(001)-oriented La$_2$PdAs surface (Cmcm), 6.5 Å thin film | HSEsol | N(E) within ~0.2 eV of E$_F$: 0.615 states/eV per atom
ZrMoSi (Pnma), (100) surface, 6.9 Å film | BLYP | N(E) within ~0.2 eV of E$_F$: 0.747 states/eV per atom
(001)-oriented AuCuIn surface (I4/mmm), 20.4 Å thin film | DFT-PBEsol (remark: doubtful) | N(E) within ~0.2 eV of E$_F$: 0.329 states/eV per atom
Ca$_2$MgIn$_6$, (10-10) film, ~11 Å thick, indexed on the ordered crystal's axes | hybrid DFT (HSE06) | N(E) within ~0.2 eV of E$_F$: 0.319 states/eV per atom
(010)-oriented ordered AlAs$_{0.5}$Sb$_{0.5}$ surface (R$\bar{3}$m), 7.6 Å thin film | DFT-PBEsol | N(E) within ~0.2 eV of E$_F$: 0.449 states/eV per atom
(100)-oriented YSc$_2$ZrSb$_2$ surface (I4mm), 4.2 Å thin film | hybrid DFT (HSE06) | N(E) within ~0.2 eV of E$_F$: 1.209 states/eV per atom
Zr$_3$Ni$_2$Si$_4$ (C2/m) | DFT (r2SCAN) | N(E) within ~0.2 eV of E$_F$: 0.366 states/eV per atom
Fe3Ir8 (C2/m), (100) surface, 8.1 Å film | DFT-PBEsol | N(E) within ~0.2 eV of E$_F$: 1.310 states/eV per atom | DOS spin polarization near E$_F$: -1.48 % | highest spin moment of any atom: 2.765 Bohr magnetons
Hf$_3$Zr$_2$CN$_4$ (I4mm) | DFT-PBEsol | N(E) within ~0.2 eV of E$_F$: 0.284 states/eV per atom | Hill-averaged shear modulus G$_H$: 172.2 GPa | Young's modulus (Voigt–Reuss–Hill average): 426.1 GPa | c$_{11}$: 489.2 GPa | c$_{12}$: 211.4 GPa | c$_{13}$: 112.6 GPa
GeSiCSn (Pmm2), (100) surface, 12.6 Å film | r²SCAN+SOC | N(E) within ~0.2 eV of E$_F$: 0.130 states/eV per atom
(010)-oriented MgTiAu$_4$ surface (Cmmm), 12.9 Å thin film | MS-PBEl | N(E) within ~0.2 eV of E$_F$: 0.675 states/eV per atom
Ba2PdGe, (11-20) film, about 9 Å thick (on the ordered crystal's own axes), with Pt for the outermost Pd | GAM | N(E) within ~0.2 eV of E$_F$: 1.020 states/eV per atom
(110)-oriented Ir$_2$Ni$_5$Ga surface (Fmmm), 10.4 Å thin film | DFT-PBEsol | N(E) within ~0.2 eV of E$_F$: 1.548 states/eV per atom
(101)-oriented Ba$_4$Mg$_3$ surface (I4/mmm), 4.2 Å thin film | DFT-PBEsol | N(E) within ~0.2 eV of E$_F$: 1.742 states/eV per atom
(10$\bar{1}$0)-oriented Ir$_5$Co surface (P$\bar{6}$2m), 12.1 Å thin film | DFT-PBEsol (remark: not the ground state) | N(E) within ~0.2 eV of E$_F$: 1.303 states/eV per atom | DOS spin polarization near E$_F$: -6.50 % | highest spin moment of any atom: 1.517 Bohr magnetons
TiPtSi$_2$ (Pmn2$_1$) | DFT-PBEsol | N(E) within ~0.2 eV of E$_F$: 0.426 states/eV per atom
(11$\bar{2}$0)-oriented Ir$_3$Si$_2$ surface (P$\bar{3}$m1), 6.0 Å thin film | DFT (r2SCAN) | N(E) within ~0.2 eV of E$_F$: 0.535 states/eV per atom
ScPt$_2$In (P4/mmm) | DFT-PBEsol | N(E) within ~0.2 eV of E$_F$: 0.432 states/eV per atom | ⟨v$_F$⟩: 5.667 10⁵ m/s | Hill-averaged shear modulus G$_H$: 49.75 GPa | Young's modulus (Voigt–Reuss–Hill average): 135.2 GPa | c$_{11}$: 194.3 GPa | c$_{12}$: 158.6 GPa
(101)-oriented La$_4$Y$_4$Sc surface (I4/mmm), 9.1 Å thin film | DFT-PBEsol | N(E) within ~0.2 eV of E$_F$: 2.041 states/eV per atom
Nb$_3$WMo$_2$, (010) film, t$_{film}$ ≈ 8 Å, surface ∥ parent {100}_tet, Re replacing the outermost Mo | DFT-PBEsol | N(E) within ~0.2 eV of E$_F$: 1.091 states/eV per atom
(10$\bar{1}$0)-oriented NbMo$_6$ surface (R$\bar{3}$), 10.2 Å thin film | DFT (r2SCAN) | N(E) within ~0.2 eV of E$_F$: 0.710 states/eV per atom
ScTiNi (P-62m) | MS-B86bl | N(E) within ~0.2 eV of E$_F$: 0.679 states/eV per atom
(100)-oriented Y$_2$Zn$_2$Al surface (P4/mbm), 6.9 Å thin film | DFT (r2SCAN) | N(E) within ~0.2 eV of E$_F$: 0.877 states/eV per atom
(100)-oriented MgPdGa surface (I4mm), 6.5 Å thin film | DFT-PBEsol (remark: doubtful) | N(E) within ~0.2 eV of E$_F$: 0.369 states/eV per atom